Calculated properties

A neutral B vacancy in V5GaB2 (I4/mcm) (32-atom cell, from the pure elements) was studied in r2SCAN+SOC (remark: doubtful: it includes the strain energy of another functional's geometry), where its defect formation energy equals 3.61 eV.
monoclinic OsBa2HO6 (No. 8) was studied in HSE12s (remark: not the ground state; doubtful), where its calculated widest DOS gap near the Fermi level E_F equals 1.673 eV.